When PtAl2 in Fm-3m (CaF2-type, under pure shear stress on (111) along [1-10]) is calculated with DFT (PBEsol) (remark: not checked against measurements; in r2SCAN an instability sets in before the peak), the γ_eng at τ_peak is 11.3 %.